[ωB97M-V without VV10//ωB97X-D3(BJ)] gaseous V(SMe)4, name: tetrakis(methanethiolato)vanadium (remark: not checked against measurements): mean static electronic polarizability = 27.3 Å³
[DD-PBE0 on HSE06 geometries] 2H-AlN, aluminum-site yttrium complexed with aluminum-site zinc, charge 0, spin 1/2, about Cs symmetry, nucleus: Al with 4 N at 1.85 to 1.89 Å, 1.87 Å from the atom with the most spin, mean of 2 alike (remark: the isotropic part lacks core polarization): isotropic ²⁷Al hyperfine coupling a = -23.1 MHz, axial ²⁷Al hyperfine coupling b (A∥ = a + 2b) = 0.62 MHz
[PBEsol] β-Si3N4(0001) with 6.0 NH2/nm² and 6.0 NH/nm², band of the rock of CH3 bonded to N (mixed with the rock of CH3 bonded to C; the higher in wavenumber of 2 such; 2 modes per cell) at the reacting site before the step N-Hf(NH2)(NEtMe)2* + NH3 → N-Hf(NH2)2(NEtMe)* + HNEtMe (earlier: Hf(NEtMe)4 binds at N-H and loses NEtMe as HNEtMe, then NH3 replaces the grafted group's NEtMe with NH2, releasing HNEtMe), supercell cross-section 1.5 nm² (remark: not checked against measurements; rough, from few k-points): infrared intensity (per cell, summed over both in-plane directions) = 140 km/mol
[r2SCAN+rVV10] amorphous InGaZnO4 surface carrying 6.9 × 10¹⁴ OH/cm², band of the Si-H stretch of SiH2 bonded to N and O (the higher in wavenumber of 2 such; one mode per cell) at the reacting site before the step O-H* + O-SiH2(NHtBu)* → (O)2SiH2* + tBuNH2 (earlier: SiH2(NHtBu)2 binds at O-H and loses NHtBu as tBuNH2), supercell cross-section 1.2 nm² (remark: such values missed their lab check in r2SCAN+rVV10; one small patch, and a learned potential made the glass): harmonic wavenumber = 2243 cm-1, anharmonic wavenumber (Morse estimate) = 2167 cm-1, harmonic wavenumber with D in place of H = 1614 cm-1
[harmonic transition-state theory on rev-vdW-DF2] dissociation of adsorbed CH3CH2I into adsorbed CH3CHI and H on CO-precovered Ru(0001) (9.8 CO per nm²), cell cross-section 1.02 nm^2 (remark: this method missed its lab check on clean surfaces' barriers; further bonds break past the saddle): log10 of the forward rate constant in s⁻¹ (200 °C) = 1.0, log10 of the forward rate constant in s⁻¹ (300 °C) = 2.9, log10 of the forward rate constant in s⁻¹ (400 °C) = 4.3
[r2SCAN] theta-Al2O3 in C2/m, Be migration by the vacancy mechanism, path: the lowest for long-range travel along one line, on Al's site, paired with a vacancy of Al, charge -4 (remark: the pair may not be bound; a rival form or path lies close; not checked against measurements): migration volume (positive if pressure raises the barrier) = 5.1 Å³, slope of the migration barrier with tensile biaxial strain in the (001) plane = -259 meV/%, slope of the migration barrier with tensile strain under uniaxial stress along [100] = 51 meV/%
[LAK with a full core hole on r2SCAN geometries] indium zinc oxide (amorphous, 5 In per 1 Zn), O atom (neighbours In at 2.08 Å (which has 5 O), In at 2.11 Å (5 O), In at 2.27 Å (6 O), In at 2.27 Å (5 O)), quenched structure 2, no defects, broadening of 1 eV, energy axis shifted so the ZnO peak matches experiment (remark: not checked against measurements; a learned potential made the glass): peak cross-section of the O K-edge absorption (1st of 3 peaks) = 1.16 Mb, peak cross-section of the O K-edge absorption (2nd of 3 peaks) = 0.79 Mb, peak cross-section of the O K-edge absorption (3rd of 3 peaks) = 0.64 Mb
[r2SCAN+rVV10//rev-vdW-DF2] CoCl2* decomposition to CoCl* + Cl* over Al/Co-terminated CoAl(110) with 17.6 atoms/nm² of predeposited cobalt, cell cross-section 0.91 nm^2 (remark: the same calculation in rev-vdW-DF2 missed its lab check on clean surfaces' barriers; the energy of spin polarization is rev-vdW-DF2's; an adsorbed state may be short-lived; the barrier may be too high, as the path starts above the reactants' lowest state; the slab's lower magnetic state isn't used; may be off by tenths of an eV, from the treatment of spin): reverse activation barrier from the separately adsorbed products = 0.58 eV
[PBEsol on HSE06 geometries] α-quartz SiO2 in P3221, S on O's site next to Sn on Si's site, charge +3, spin 1/2, about C1 symmetry, nucleus: S with 2 O at 1.55 Å, part of the defect and with the most spin (remark: the isotropic part lacks core polarization): isotropic ³³S hyperfine coupling a = 25.0 MHz, axial ³³S hyperfine coupling b (A∥ = a + 2b) = 75.2 MHz
[PW6B95-D3(BJ)//ωB97X-D3(BJ)] gas-phase ligand exchange Ta(N(CH3)2)5 + SiH2Cl2 → Ta(N(CH3)2)4Cl + SiH2ClN(CH3)2 (remark: not checked against measurements): transition-state enthalpy at 298 K (relative to the separated reactants, singlet path, step 1 of 2) = 1.0 kJ/mol
[HSE06] 4H-SiC, silicon-site palladium, 4H polytype, charge 0, spin 1, on the hexagonal site of Si, about Cs symmetry, nucleus: C with 4 Si at 1.88 to 1.89 Å, 4.75 Å from the atom with the most spin, mean of 6 alike (remark: the ground state is unsure): isotropic ¹³C hyperfine coupling a = 5.38 MHz, axial ¹³C hyperfine coupling b (A∥ = a + 2b) = 1.00 MHz, net spin on the atom (in its Voronoi cell) = 0.018 electrons, net s spin on the atom (in its PAW sphere) = 0.002 electrons, net p spin on the atom (in its PAW sphere) = 0.009 electrons
[PBEsol on HSE06 geometries] diamond cubic Si in Fd-3m, Ga on Si's site next to Se on Si's site, charge 0, spin 1/2, about C3v symmetry, nucleus: Si with 4 Si at 2.36 Å, 4.49 Å from the atom with the most spin, mean of 3 alike (remark: probably depends on the cell's size): net spin on the atom (in its Voronoi cell) = 0.002 electrons